{"compound": "vacancy-ordered double perovskite cesium tin(IV) iodide", "system": "gap: HSE06, wavelength: 589, thickness: 500", "method": "r2SCAN+rVV10 with independent particles and HSE06's gap, at 589 nm", "real refractive index (589 nm)": 2.21, "Δn(589 nm)": 0.000}
{"compound": "tetragonal tungsten oxytetrabromide", "space_group": "I4, #79", "system": "gap: HSE06, wavelength: 589, thickness: 500", "method": "r2SCAN+rVV10 with independent particles and HSE06's gap, at 589 nm", "real refractive index (589 nm)": 3.56, "Δn(589 nm)": 1.301}
{"compound": "CaSO4", "space_group": "Fmm2", "system": "gap: HSE06, wavelength: 589, thickness: 500", "method": "r2SCAN with independent particles and HSE06's gap, at 589 nm", "real refractive index (589 nm)": 1.64, "Δn(589 nm)": 0.041, "experimental value": "CaSO4 (anhydrite, Cmcm): refractive index 1.575 (at 589 nm, single value), size of the birefringence 0.044 (at 589 nm, gamma minus alpha)"}
{"compound": "orthorhombic ordered HgI1.5Br0.5", "space_group": "Pmm2, #25", "system": "gap: HSE06, wavelength: 589, thickness: 500", "method": "r2SCAN+D3 with independent particles and HSE06's gap, at 589 nm", "real refractive index (589 nm)": 2.57, "Δn(589 nm)": 0.168}
{"compound": "α-BiI", "space_group": "C2/m", "system": "gap: HSE06, wavelength: 589, thickness: 500", "method": "r2SCAN+D4 with independent particles and HSE06's gap, at 589 nm", "real refractive index (589 nm)": 3.72, "Δn(589 nm)": 0.286}